Calculated properties

Q: What does PBE give for Hf1 O8 Si1 Zr2 (space group P-42m) (at 7.5 GPa)?
A: The calculated direct gap Eg,dir is 3.840 eV.

Task: estimate the LDA result for Sc1 Si2 Sn2 Sr1 (space group Amm2) (biaxially strained by -1.5% in the (001) plane) (remark: doubtful).
Answer: elastic strain energy 3.629 meV/atom

Task: estimate the PBE result for Fe3 Li2 O8 Te1 (space group P63mc) (at 4.5 GPa).
Answer: volume change -4.486 %

Q: What does rSCAN give for SnGe7 (space group Cm) (remark: doubtful: it includes the strain energy of another functional's geometry)?
A: The formation enthalpy is 0.1 eV/atom.

Task: estimate the PBEsol result for copper(II) selenide (space group P42/mmc).
Answer: density of states N(E) averaged over approximately EF ± 0.2 eV 0.335 states/eV per atom and mean carrier speed at the Fermi energy 7.717 10⁵ m/s

Task: estimate the PBEsol result for Li2TaNbO6 (space group R-3) (-1% biaxial strain in the (0001) plane).
Answer: hole effective mass mh* harmonically averaged over directions 1.681 m_0, elastic strain energy 1.959 meV/atom and average in-plane stress (σxx + σyy)/2 (tensile > 0) -2.533 GPa

Q: What does Stillinger-Weber (force field) give for Cd2 Se1 Te1 (space group P3m1)?
A: The average volume per atom is 31 Å3/atom.

Q: What does PBEsol give for Ba1 O6 Pb1 Ti2 (space group Pmm2) (remark: doubtful)?
A: The me* is 0.68 m_0.

Q: What does SevenNet-0 (machine-learned potential) give for C1 Ge3 Si2 (space group Imm2) (-1.5% axial strain in the [001] direction)?
A: The elastic strain energy is 0.760 meV/atom and the tension-positive uniaxial stress is -0.919 GPa.

Q: What does SCAN give for Si2CGe (space group P3m1)?
A: The average volume per atom is 15 Å3/atom.

Q: What does PBE+D3(BJ)-ATM give for Bi1 Lu1 O1 S2 (space group P4/nmm)?
A: The formation enthalpy is -1.8 eV/atom.

Task: estimate the LDA result for B1 Pt3 Y1 (space group R-3m).
Answer: average volume per atom 15 Å3/atom